crystal, symmetry, case, method, remark, result
ZrGa2Al, I-4m2, "(100) surface, 3.9 Å film", r²SCAN+SOC, doubtful, density of states N(E) averaged over approximately EF ± 0.2 eV 0.437 states/eV per atom
Ba₂Bi₂Sn, P4/mbm, "(100) face, 12.6 Å slab", hybrid DFT (HSE06), doubtful: it includes the strain energy of another functional's geometry, surface energy σ 0.36 J m⁻²
AlIr₂Mo₁₂Pt, Pmm2, "neutral iridium on the molybdenum site (next to 4 Ir and 10 Mo), 32 atoms per supercell, pure elements as reference", PET-MAD-S 1.6 (machine-learned potential), -, defect formation enthalpy ΔHf -0.02 eV
AlSr, Cmcm, "neutral carbon interstitial, Al-rich case, periodic cell with 32 atoms", r²SCAN+SOC, doubtful: it includes the strain energy of another functional's geometry, defect formation enthalpy ΔHf 0.76 eV
C₆GeSi₅Sn₂, Cm, "gallium incorporated on the silicon sublattice (site 2 of 5), x_Ga = 20%", DFT (PBEsol), -, density of states N(E) averaged over approximately EF ± 0.4 eV 0.156 states/eV per atom
Ca2Pd4Ga3Sb, P-4m2, "neutral Ca-on-Pd antisite (site 1 of 3), 30-atom cell", SG4, -, density of states N(E) averaged over approximately EF ± 0.4 eV 0.455 states/eV per atom
Ni₆Sc₂Si, -, "(100) film, approximately 8 Å thick, indexed in the ordered unit cell, with Co on the outermost Ni sites", DFT (r2SCAN), -, computed energy band gap 0.00 eV
BaBi₂Li₄, R3̄m, "(101̄0) face, 4.2 Å slab", HSE12, doubtful: it includes the strain energy of another functional's geometry, surface energy σ 0.61 J m⁻²
As₂CaY₂, P4/mbm, -, DFT (r2SCAN), -, formation energy per atom -1.36 eV/atom
Cu8Sn3, C2/m, -, PET-OMat-S (machine-learned potential), -, atomic volume 14.9 Å3/atom
β-InSe, P63/mmc, "Au substituting for In, 1 in 16", PBEsol+D3, doubtful: it includes the strain energy of another functional's geometry, substitutional energy 1.83 eV
CuZnBi, F-43m, -, DFT (r2SCAN), -, lattice parameter a 6.226 Å
Ag₄In₂Zn, C2/m, -, MACE-MPA-0 (machine-learned potential), -, softest optical mode frequency at q = 0 (negative if unstable) 34.38 cm-1
Br₃FrRb₂, P3̄m1, "neutral vacant francium site, 24 atoms per supercell, pure elements as reference", revTPSS, doubtful: it includes the strain energy of another functional's geometry, defect formation enthalpy ΔHf 4.70 eV
MnGa3, Fmmm, -, DFT (r2SCAN), -, atomic volume 15.4 Å3/atom
PdS₈Ti₄, F4̄3m, "neutral vacant titanium site, supercell size: 52 atoms", DFT (r2SCAN), -, computed HOMO-LUMO energy gap ΔEHL 0.000 eV